Computed values

We ran r²SCAN on La3FeAlS7 (P63, hexagonal) and found that its field gradient Vzz (La) is 11.4 ×10²¹ V/m², its field gradient's asymmetry (La) is 0.78, its quadrupole coupling size (La) is 56.9 MHz, its highest NQR line (La) is 11.4 MHz, its field gradient Vzz (Fe) is 15.4 ×10²¹ V/m² and its field gradient's asymmetry (Fe) is 0.10.